Task: estimate the DFT-r2SCAN result for LaIrGe3 (I4mm).
Answer: density 9.12 g/cm³, energy above competing phases -57 meV/atom, cohesive energy 5.31 eV/atom and states at Fermi level 0.28 per eV per atom

Q: What does DFT-HSE06 give for Pb2TiO4 (P4_2/mbc)?
A: The calculated least direct gap is 2.80 eV and the calculated band gap with spin-orbit coupling is 2.57 eV.

Task: estimate the r²SCAN+rVV10 result for the (100) Cu2ZrTe3 surface (C2/m).
Answer: work function 4.50 eV

Q: What does HSE06, on the structure from r²SCANh, of the electrons alone, at long wavelengths give for Hg2GeSe4 (I-4)?
A: The refractive index in HSE06 is 2.858 and the birefringence in HSE06 is 0.084.